Simulation summary

r2SCAN+rVV10//rev-vdW-DF2 gives the surface reaction CH₃CH(CH₃)OH(ads) → CH₃C(CH₃)OH(ads) + H(ads) on Cp-covered Mo(110) (2.3 Cp nm⁻²) (A = 1.75 nm²) (remark: the same calculation in rev-vdW-DF2 missed its lab check on clean surfaces' barriers) an activation barrier relative to the adsorbed reactant of 1.02 eV.

optB88-vdW//rev-vdW-DF2 predicts that the reaction Ir(C2H4)2(acac)* → Ir(C2H4)2* + acac* on Ir(111) precovered with 5.0 C2H5 per nm² (1.61 nm² cell, acac: acetylacetonate) (remark: the same calculation in rev-vdW-DF2 missed its lab check on clean surfaces' barriers; the barrier may be too high, as the path starts above the reactants' lowest state; DFT didn't follow the whole path) has an activation barrier relative to the adsorbed reactant of 2.98 eV and an apparent activation energy relative to the gas-phase reactant of 1.93 eV.

optB88-vdW//rev-vdW-DF2 predicts that the reaction Ru(cymene)(tmm)* → Ru(tmm)* + cymene* on Ru(0001) precovered with 5.0 H per nm² (1.59 nm² cell, cymene: p-cymene, tmm: trimethylenemethane) (remark: the same calculation in rev-vdW-DF2 missed its lab check on clean surfaces' barriers; the search may have missed a lower arrangement of the layer; the saddle is mainly another motion than the bond's breaking) has an activation barrier relative to the adsorbed reactant of 0.91 eV.

RPBE//rev-vdW-DF2 predicts that the reaction CHCHCCHCHCHCCH* → CHCHCCHCHCHCC* + H* on Rh(100) has an activation barrier relative to the adsorbed reactant of 0.90 eV.

RPBE//rev-vdW-DF2 gives the decomposition of SiH₃N(CH₃)₂* to N(CH₃)₂* + SiH₃* on CO-covered Ni/Si-terminated NiSi(111) at 8.6 CO/nm² (A = 1.16 nm²) (remark: the surface itself rearranges; the layer rearranges into a higher form than its reference, and a lower one may exist; only an estimate, as no saddle converged; the reactant is unbound in this method, so this means little) an activation barrier relative to the adsorbed reactant of 3.70 eV.

optB88-vdW//rev-vdW-DF2 gives the reaction Zr(N(CH3)2)3(Cp)* → Zr(cyclo[CCHCHCHCH])(N(CH3)2)3* + H* on Al-terminated D023-ZrAl3(110) (remark: the same calculation in rev-vdW-DF2 missed its lab check) an activation barrier relative to the adsorbed reactant of 1.09 eV and an apparent activation energy relative to the gas-phase reactant of -0.65 eV.